First-principles data

With PBEsol ΔSCF on r2SCAN+rVV10 geometries, we obtain for a surface W atom (bonded to 10 W, and to N of the adsorbate; 0.1 Å above the adsorbate-free surface's top heavy atom; one of 2 alike) beside the adsorbed product of the step NMe2* → MeN=CH2* + H* (earlier: NMe2 is adsorbed alone) on bare W(110) (coverage 0.88 per nm²) (remark: its lab check passed, but had no case like this; the product may have lower forms) a binding energy of the W 4f7/2 photoemission line (zero at the Fermi level, calibrated using one measured line) of 31.29 eV and a W 4f7/2 core-level shift with respect to the substrate line of -0.10 eV.